First-principles data

| Formula | Symmetry | Method | Result | lab value |
|---|---|---|---|---|
| Ag2PdCl4 | Cmce | HSE06 | calculated minimum vertical gap between the valence and conduction bands 2.42 eV | - |
| double perovskite OsLa2NaO6 | - | PBE | volumetric mass density 7.05 g cm⁻³; E_hull (compound itself excluded from the hull) -4 meV/atom; atomization energy per atom 6.06 eV per atom | - |
| strontium calcium hydride SrCaH4 | P21/m | HSE06 | calculated VBM–CBM gap 4.06 eV | - |
| SnBr2 (tin(II) bromide) | Pnnm | AFQMC on cohesion (against r2SCAN+rVV10) | change in cohesive energy on going from DFT to auxiliary-field QMC 0.04 eV per atom | - |
| γ-lithium metaborate | - | DD-RSH-CAM | calculated energy by which the lowest direct gap exceeds the band gap with the DD-RSH-CAM functional 0.05 eV | - |
| InSiSe3 | R-3 | HSE06 | calculated minimum vertical gap between the valence and conduction bands 2.11 eV | - |
| CrF3 (chromium(III) fluoride) | R-3c | r²SCAN | volumetric mass density 3.87 g cm⁻³; atomization energy per atom 4.64 eV per atom | density = 3.8 g/cm³ (288 to 298 K), cohesive energy = 4.35 eV per atom (heats of formation) |
| copper iron oxide Cu4Fe3O12 | Im-3 | r2SCAN+U | volume per atom 9.9 Å³/atom | - |
| TbThN2F | P3m1 | r²SCAN | volume per atom 15.7 Å³/atom | - |
| Ti4GeC3 | P63/mmc | r²SCAN | volumetric mass density 5.30 g cm⁻³; E_hull (compound itself excluded from the hull) -3 meV/atom; atomization energy per atom 6.64 eV per atom; density of states at the Fermi level 0.31 per eV per atom | - |
| Sc2RhAl3 intermetallic | P63/mmc | r²SCAN | largest atom-resolved magnetic moment 0.12 Bohr magnetons; saturation magnetization 0.04 T; magnitude of the spin polarisation of the Fermi-level density of states 19 %; lowest energy among non-FM spin configurations, referenced to FM 5 meV per magnetic atom | - |
| lithium copper titanium sulfide LiCu3TiS4 | P-43m | HSE06 | calculated minimum vertical gap between the valence and conduction bands 3.03 eV | - |
| rubidium magnesium silicide Rb2MgSi4 | F-43m | r²SCAN | formation energy from the elements -0.08 eV per atom | - |
| ZnTe (zinc telluride) | P6422 | PBE | formation energy from the elements -0.32 eV per atom | ZnTe (zincblende, F-43m): formation enthalpy = -119.2 kJ/mol (298 K) |
| tantalum rhenium sulfide Ta3ReS6 | P6322 | a learned potential, on a structure that the potential relaxed and DFT didn't | V_MLIP (MLIP-relaxed geometry, not DFT-relaxed) 16.93 Å³/atom; energy of formation ΔEf from a machine-learned interatomic potential at the geometry optimized with that potential rather than DFT -1.068 eV per atom; MLP-predicted formation energy with respect to competing phases for a structure relaxed by the MLP only, without DFT 39 meV/atom | - |
| Li2NiFeO4 | P2/c | r2SCAN+U | volume per atom 8.5 Å³/atom | - |